DFT results

ClFYb (space group P4/nmm) by r²SCAN -> hydrostatic pressure coefficient of the energy gap -50.6 meV/GPa, calculated dE_g/d ln V 3.16 eV, calculated volume deformation potential of the minimum direct band gap 3.18 eV, bulk modulus of elasticity 62.5 GPa
Co4Cu3LaO12 (space group Im-3) by r²SCAN+U -> hydrostatic pressure coefficient of the energy gap 6.9 meV/GPa, calculated dE_g/d ln V -1.65 eV, calculated volume deformation potential of the minimum direct band gap -1.62 eV, bulk modulus of elasticity 240 GPa
L21 CrGeRu2 by r²SCAN -> hydrostatic pressure coefficient of the energy gap 2.5 meV/GPa, calculated dE_g/d ln V -0.63 eV, calculated volume deformation potential of the minimum direct band gap -0.85 eV, log-log slope of magnetic moment versus volume 0.95, bulk modulus of elasticity 252 GPa
CsLi2(OH)3 (space group P21/m) by r²SCAN -> hydrostatic pressure coefficient of the energy gap 240 meV/GPa, calculated dE_g/d ln V -6.17 eV, calculated volume deformation potential of the minimum direct band gap -6.17 eV, bulk modulus of elasticity 25.7 GPa
BaGaLaS4 (space group P21/m) by r²SCAN+rVV10 -> hydrostatic pressure coefficient of the energy gap -73.8 meV/GPa, calculated dE_g/d ln V 3.24 eV, calculated volume deformation potential of the minimum direct band gap 3.53 eV, bulk modulus of elasticity 43.8 GPa
SrVO3 (space group P-1) by r²SCAN+U -> hydrostatic pressure coefficient of the energy gap 1.8 meV/GPa, calculated dE_g/d ln V -0.11 eV, calculated volume deformation potential of the minimum direct band gap -0.11 eV, log-log slope of magnetic moment versus volume 0.07, bulk modulus of elasticity 62.6 GPa
CaCrF6 (space group R-3) by r²SCAN+U -> hydrostatic pressure coefficient of the energy gap -54.0 meV/GPa, calculated dE_g/d ln V 0.53 eV, calculated volume deformation potential of the minimum direct band gap 0.40 eV, log-log slope of magnetic moment versus volume -0.01, bulk modulus of elasticity 9.8 GPa
Bi2OS2 (space group P4/nmm) by r²SCAN+rVV10 -> hydrostatic pressure coefficient of the energy gap -23.3 meV/GPa, calculated dE_g/d ln V 1.56 eV, calculated volume deformation potential of the minimum direct band gap 1.54 eV, bulk modulus of elasticity 67.2 GPa
ClCuF10 (space group P21/c) by r²SCAN+rVV10 -> hydrostatic pressure coefficient of the energy gap -13.6 meV/GPa, calculated dE_g/d ln V 0.21 eV, calculated volume deformation potential of the minimum direct band gap -0.38 eV, bulk modulus of elasticity 15.8 GPa
F10NbSb (space group P-1) by r²SCAN+rVV10 -> hydrostatic pressure coefficient of the energy gap 34.3 meV/GPa, calculated dE_g/d ln V -0.51 eV, calculated volume deformation potential of the minimum direct band gap -0.51 eV, bulk modulus of elasticity 15.0 GPa
YFeCrO5 (space group P21/c) by r²SCAN+U -> hydrostatic pressure coefficient of the energy gap -11.9 meV/GPa, calculated dE_g/d ln V 2.08 eV, calculated volume deformation potential of the minimum direct band gap 0.80 eV, log-log slope of magnetic moment versus volume 0.19, bulk modulus of elasticity 174 GPa
C13H5Cl4N2S (space group P-1) by r²SCAN+rVV10 -> hydrostatic pressure coefficient of the energy gap -68.2 meV/GPa, calculated dE_g/d ln V 0.82 eV, calculated volume deformation potential of the minimum direct band gap 1.29 eV, log-log slope of magnetic moment versus volume 0.26, bulk modulus of elasticity 12.1 GPa
CoF7La (space group P21/c) by r²SCAN+U -> hydrostatic pressure coefficient of the energy gap 2.9 meV/GPa, calculated dE_g/d ln V -0.11 eV, calculated volume deformation potential of the minimum direct band gap -0.11 eV, log-log slope of magnetic moment versus volume 0.22, bulk modulus of elasticity 36.5 GPa
AlF2Na5O8P2 (space group P-3) by r²SCAN -> hydrostatic pressure coefficient of the energy gap 75.1 meV/GPa, calculated dE_g/d ln V -5.64 eV, calculated volume deformation potential of the minimum direct band gap -5.64 eV, bulk modulus of elasticity 75.1 GPa
MgO6Pb2W (space group Fm-3m) by r²SCAN -> hydrostatic pressure coefficient of the energy gap -14.4 meV/GPa, calculated dE_g/d ln V 2.13 eV, calculated volume deformation potential of the minimum direct band gap -1.95 eV, bulk modulus of elasticity 148 GPa
cubic MgMoO6Sr2 by r²SCAN -> hydrostatic pressure coefficient of the energy gap 7.6 meV/GPa, calculated dE_g/d ln V -1.10 eV, calculated volume deformation potential of the minimum direct band gap -1.24 eV, bulk modulus of elasticity 144 GPa
GaSb (space group P42/mnm) by r²SCAN+rVV10 -> hydrostatic pressure coefficient of the energy gap 10.4 meV/GPa, calculated dE_g/d ln V -0.53 eV, calculated volume deformation potential of the minimum direct band gap -7.48 eV, bulk modulus of elasticity 50.9 GPa [measured: GaSb (F-43m): pressure slope of the gap 147 meV/GPa (direct gap), bulk modulus 56 GPa (polycrystal, 298 K)]
F5RbTe (space group Pnma) by r²SCAN -> hydrostatic pressure coefficient of the energy gap -57.2 meV/GPa, calculated dE_g/d ln V 0.93 eV, calculated volume deformation potential of the minimum direct band gap 0.60 eV, bulk modulus of elasticity 16.2 GPa
Ge2O7S (space group Pmn21) by r²SCAN+rVV10 -> hydrostatic pressure coefficient of the energy gap 20.7 meV/GPa, calculated dE_g/d ln V -0.29 eV, calculated volume deformation potential of the minimum direct band gap 0.78 eV, bulk modulus of elasticity 14.0 GPa
Ag5VO4F2 (space group Amm2) by r²SCAN -> hydrostatic pressure coefficient of the energy gap 16.3 meV/GPa, calculated dE_g/d ln V -1.06 eV, calculated volume deformation potential of the minimum direct band gap -0.36 eV, bulk modulus of elasticity 64.8 GPa
AlCrO6V2 (space group R3) by r²SCAN+U -> hydrostatic pressure coefficient of the energy gap -7.4 meV/GPa, calculated dE_g/d ln V 1.73 eV, calculated volume deformation potential of the minimum direct band gap 1.65 eV, log-log slope of magnetic moment versus volume 0.25, bulk modulus of elasticity 233 GPa
MoO3 (space group Pna21) by r²SCAN -> hydrostatic pressure coefficient of the energy gap 20.4 meV/GPa, calculated dE_g/d ln V -0.55 eV, calculated volume deformation potential of the minimum direct band gap -0.99 eV, bulk modulus of elasticity 26.9 GPa
Mg2MoO7Se (space group P21) by r²SCAN -> hydrostatic pressure coefficient of the energy gap 37.0 meV/GPa, calculated dE_g/d ln V -1.73 eV, calculated volume deformation potential of the minimum direct band gap -0.82 eV, bulk modulus of elasticity 46.7 GPa
C26H22Cu3N8O10 (space group P-1) by r²SCAN+rVV10 -> hydrostatic pressure coefficient of the energy gap -23.3 meV/GPa, calculated dE_g/d ln V 0.50 eV, calculated volume deformation potential of the minimum direct band gap 0.48 eV, bulk modulus of elasticity 21.7 GPa